Calculated properties

1. Ba2Nb5O9 [P4/mmm]: r2SCAN formation energy from the elements -2.82 eV/atom
2. GdYSc<sub>4</sub>Al<sub>4</sub> [P-4n2, no. 118]: r2SCAN formation energy from the elements -0.38 eV/atom
3. BaCo<sub>5</sub>Ga<sub>6</sub> [P6/mmm, no. 191]: r2SCAN formation energy from the elements -0.06 eV/atom
4. CoAlH6 [R-3]: r2SCAN formation energy from the elements 0.07 eV/atom
5. NaLiMn<sub>3</sub>As<sub>3</sub> [R3m, no. 160]: r2SCAN formation energy from the elements -0.56 eV/atom
6. CsLuSnS<sub>4</sub> [P2<sub>1</sub>/m, no. 11]: r2SCAN+rVV10 formation energy from the elements -1.45 eV/atom
7. TiMn4Co5 [P4/mmm]: PBE formation energy from the elements -0.09 eV/atom
8. MgSn(OH)6 [R3]: r2SCAN+U+rVV10 formation energy from the elements -1.57 eV/atom
9. lithium orthogermanate [Cmcm, no. 63]: HSE06 formation energy from the elements -2.06 eV/atom
10. scandium oxysulfide [P6<sub>3</sub>/mmc, no. 194]: r2SCAN formation energy from the elements -3.33 eV/atom; vs observed: formation enthalpy = -1828 kJ/mol, or -3.789 eV/atom (hexagonal, 298 K)
11. Zr<sub>2</sub>AlSi [P2<sub>1</sub>/m, no. 11], without spin polarization: r2SCAN formation energy from the elements -0.75 eV/atom
12. vanadium diiodide [R-3m, no. 166]: r2SCAN+rVV10 formation energy from the elements -0.85 eV/atom; vs observed: VI2 (P-3m1): formation enthalpy = -60.1 kcal/mol (298 K)
13. ErAlF6 [Imma]: PBE formation energy from the elements -3.81 eV/atom
14. ruthenium ditelluride [Pa-3, no. 205]: PBEsol formation energy from the elements -0.35 eV/atom; vs observed: formation enthalpy = -179 kJ/mol (pyrite type, 298 K)
15. SrBe<sub>2</sub>CrN<sub>4</sub> [P31c, no. 159]: r2SCAN formation energy from the elements -0.95 eV/atom
16. Fe<sub>3</sub>CrO<sub>6</sub> [Pc, no. 7]: r2SCAN+U formation energy from the elements -1.86 eV/atom
17. Ta<sub>2</sub>IrB<sub>3</sub> [Cmcm, no. 63]: PBE formation energy from the elements -0.64 eV/atom
18. LiCoTiBr<sub>6</sub> [C2, no. 5]: r2SCAN+U formation energy from the elements -1.26 eV/atom
19. Mn2GeO4 [Fd-3m]: PBE formation energy from the elements -1.45 eV/atom
20. CaIn<sub>2</sub>Te<sub>4</sub> [I-4, no. 82]: r2SCAN formation energy from the elements -0.80 eV/atom
21. BaBiF6 [P-1]: r2SCAN+rVV10 formation energy from the elements -3.06 eV/atom
22. Pd<sub>3</sub>Hg<sub>3</sub>Pb<sub>4</sub> [Im-3m, no. 229]: r2SCAN formation energy from the elements -0.18 eV/atom
23. iron(II) oxide [I-4m2, no. 119]: r2SCAN+rVV10 formation energy from the elements -1.23 eV/atom; vs observed: FeO (Fm-3m): formation enthalpy = -272 kJ/mol
24. ZrBBi [P-3m1, no. 164]: r2SCAN+rVV10 formation energy from the elements -0.66 eV/atom